Calculated properties

[HISS] Ge vacancy near the interface of HfO2/SiO2 on Si0.75Ge0.25(001) pseudomorphically strained to Si, 4.5 Å into the Si0.75Ge0.25 from interface 4, the lower (001) face of Si0.75Ge0.25 against SiO2, at a site bonded to 1 Ge + 3 Si (remark: one site in one model; shallow levels aren't counted; a nearby site is lower; a lower state of another sort isn't counted): lowest-energy charge state with the Fermi level at the Si0.75Ge0.25 valence band edge = 1 e, stable charge state at the CBM of Si0.75Ge0.25 = -2 e